{"compound": "(100)-oriented TiNbO4 surface", "space_group": "I-4m2", "system": "t_film = 3.9 Å", "method": "GGA-PBE", "density of states within about 0.2 eV of the Fermi energy [states/eV per atom]": 0.442, "largest local magnetic moment (spin contribution) [Bohr magnetons]": 0.000}
{"compound": "Ta2NbC3", "space_group": "P-3m1", "method": "GGA-PBE", "density of states within about 0.2 eV of the Fermi energy [states/eV per atom]": 0.312, "Voigt–Reuss–Hill shear modulus [GPa]": 210.0, "polycrystalline Young's modulus (Hill) [GPa]": 515.7, "C11 [GPa]": 583.1, "C12 [GPa]": 164.0, "C13 [GPa]": 201.6}
{"compound": "HfNbAlC", "space_group": "P-3m1", "method": "GGA-PBE", "density of states within about 0.2 eV of the Fermi energy [states/eV per atom]": 0.319, "Voigt–Reuss–Hill shear modulus [GPa]": 112.3, "polycrystalline Young's modulus (Hill) [GPa]": 270.4, "C11 [GPa]": 302.8, "C12 [GPa]": 74.00, "C13 [GPa]": 86.90}
{"compound": "BaPd2SbBi", "space_group": "Pmm2", "system": "(010) surface, 12.2 Å film", "method": "r²SCAN", "density of states within about 0.2 eV of the Fermi energy [states/eV per atom]": 0.514}
{"compound": "(11-20)-oriented Y2CH2 surface", "space_group": "P-3m1", "system": "t_film = 5.4 Å", "method": "GGA-PBE", "density of states within about 0.2 eV of the Fermi energy [states/eV per atom]": 0.273}
{"compound": "(0001)-oriented dhcp Al surface", "space_group": "P6_3/mmc", "system": "t_film = 16.5 Å", "method": "r²SCAN", "density of states within about 0.2 eV of the Fermi energy [states/eV per atom]": 0.400}
{"compound": "(110)-oriented L21 Ni2MnSn surface", "system": "t_film = 8.6 Å", "method": "RPBE", "density of states within about 0.2 eV of the Fermi energy [states/eV per atom]": 0.643, "spin polarisation near the Fermi level [%]": -29.23, "largest local magnetic moment (spin contribution) [Bohr magnetons]": 4.117}
{"compound": "(010)-oriented W3MoSi8 surface", "space_group": "Immm", "system": "t_film = 11.8 Å", "method": "GGA-PBE", "density of states within about 0.2 eV of the Fermi energy [states/eV per atom]": 0.458}
{"compound": "(111)-oriented γ′-TiNi3 surface", "system": "t_film = 4.1 Å", "method": "r²SCAN", "density of states within about 0.2 eV of the Fermi energy [states/eV per atom]": 1.155}
{"compound": "(111)-oriented Ag surface", "system": "t_film = 9.4 Å", "method": "PBE+D3(BJ)", "density of states within about 0.2 eV of the Fermi energy [states/eV per atom]": 0.297}
{"compound": "(010)-oriented W2GeSi3 surface", "space_group": "Amm2", "system": "t_film = 4.6 Å", "method": "GGA-PBEsol", "density of states within about 0.2 eV of the Fermi energy [states/eV per atom]": 0.841}
{"compound": "LaNi2P2", "space_group": "I4/mmm", "method": "MS2", "density of states within about 0.2 eV of the Fermi energy [states/eV per atom]": 0.380}